Simulation summary

HSE06 hybrid DFT predicts that a substitutional Si impurity at the P site (SiP) in Fe2P2O7 (C2/m) (1/6 substitution) (remark: doubtful: the cells may differ in a second way, such as a distortion that only some of them made, so their differences needn't come from the stated change) has a theoretical widest gap in the density of states around E_F of 2.261 eV and a theoretical energy separation between the highest filled and lowest empty states of 0.159 eV.
HSE06 hybrid DFT gives a substitutional Mg impurity at the Li site (MgLi) in CaLiSb (Pnma) (1/8 substitution) (remark: doubtful) a theoretical widest gap in the density of states around E_F of 0.928 eV.
DD-RSH-CAM predicts that a neutral Bi monovacancy (VBi) in BiYO2F2 (P-4m2) (simulation box of 24 atoms) has a theoretical widest gap in the density of states around E_F of 2.795 eV, a total spin magnetic moment of the cell of 1 μ_B and a maximum atom-resolved spin moment of 0.104 μ_B.
GW (G0W0@PBEsol) gives Sr3SiO5 (I4/mcm) a theoretical widest gap in the density of states around E_F of 5.739 eV and a theoretical energy separation between the highest filled and lowest empty states of 5.739 eV.